Q: What does PBEsol give for Ruddlesden-Popper Sr₂TiO₄ (-1.5% uniaxial strain along [001], other dimensions held)?
A: The average nearest-neighbor distance is 2.082 Å, the shortest Ti nearest-neighbour distance is 1.938 Å and the longest Ti bond length in the first coordination shell is 1.966 Å.

Task: estimate the PBEsol result for SrCd₂P₂ (P3̄m1, #164) (on the lattice of SrZn2P2).
Answer: average nearest-neighbor distance 2.576 Å and avg. NN distance at the Cd site (4 neighbors) 2.547 Å

Task: estimate the PBEsol result for SnSi₇ (P4̄m2, #115) (on the lattice of GeSi7).
Answer: average nearest-neighbor distance 2.343 Å and avg. NN distance at the Sn site (4 neighbors) 2.492 Å

Task: estimate the PBEsol result for Ca2NH (R-3m) (on the lattice of Sr2NH).
Answer: average nearest-neighbor distance 2.595 Å and avg. NN distance at the Ca site (6 neighbors) 2.690 Å